At the DFT (PBEsol) level, the (110) facet of tetragonal Sc3Ru2Co in P4/mmm, tetragonal (film 8.9 angstroms in thickness) shows a D(E) averaged from about 0.2 eV below to about 0.2 eV above E_F of 1.057 states/eV per atom. According to DFT (PBEsol), tetragonal Rh3Pd in P4/mmm, tetragonal has a D(E) averaged from about 0.2 eV below to about 0.2 eV above E_F of 1.453 states/eV per atom and an average band velocity magnitude at E_F of 3.621 10⁵ m/s. According to DFT (PBEsol), Cr4Ni in Fmmm has a D(E) averaged from about 0.2 eV below to about 0.2 eV above E_F of 0.872 states/eV per atom. At the HSE06 hybrid DFT level, the (11-20) surface of LaPdSi in P63/mmc (8.4 Å film) shows a D(E) averaged from about 0.2 eV below to about 0.2 eV above E_F of 0.759 states/eV per atom. According to AM05, hexagonal SrPtZn in P6_3/mmc, hexagonal has a D(E) averaged from about 0.2 eV below to about 0.2 eV above E_F of 0.399 states/eV per atom. At the HISS level, tetragonal Zr2AgAl2 in P4/mbm, tetragonal shows a D(E) averaged from about 0.2 eV below to about 0.2 eV above E_F of 0.292 states/eV per atom. At the r2SCAN+D3(BJ) level, a two-dimensional structure of monoclinic ScHfTe4 in P2/m, monoclinic (1-layer) shows a D(E) averaged from about 0.2 eV below to about 0.2 eV above E_F of 0.310 states/eV per atom. According to HSE06 hybrid DFT, the (11-20) facet of trigonal Pt2PdNi3 in P3m1, trigonal (film 8.0 angstroms in thickness) has a D(E) averaged from about 0.2 eV below to about 0.2 eV above E_F of 0.333 states/eV per atom, a spin polarization P close to the Fermi level of -28.14 % and a maximum site-projected spin moment of 1.442 μ_B.